First-principles data

The (10-12) surface of LuAgSn (space group P63mc) was studied in r2SCAN meta-GGA, where its surface energy σ equals 1.16 J/m2.